At the r2SCAN level, the (10-10) RuRbF6 surface [R-3m] shows a surface energy of 0.1 J/m2.
According to r2SCAN, the (112) surface of La3Mg7Sn4 [C2/m] has a surface energy of 0.7 J/m2.
At the r2SCAN level, the (20-21) Bi2GaLa surface [P6/mmm] shows a surface energy of 0.7 J/m2.
At the r2SCAN level, the (10-11) GaHgSbTe surface [R3m] shows a surface energy of 0.4 J/m2.
According to r2SCAN, the (01-15) GaScO3 surface [R-3] has a surface energy of 1.4 J/m2.
According to r2SCAN, the (111) surface of Ti6Al2C [Fm-3m] has a surface energy of 1.9 J/m2.
According to r2SCAN, the (010) Zn2Cu5Ge surface [Pm] has a surface energy of 1.1 J/m2.
According to r2SCAN, the (112) La2SrSe4 surface [I-42d] has a surface energy of 0.6 J/m2.
At the r2SCAN level, the (131) CoFeB3 surface [Cmcm] shows a surface energy of 1.6 J/m2.
According to r²SCAN+rVV10, the (0001) surface of Li3LaAs2 [P-3m1] (remark: may be polar) has a surface energy of 1.0 J/m2.
According to PBEsol, the (311) surface of VIrBe4 [F-43m] has a surface energy of 3.0 J/m2.
According to r2SCAN, the (100) Sc4O4TeS2 surface [Amm2] has a surface energy of 0.2 J/m2.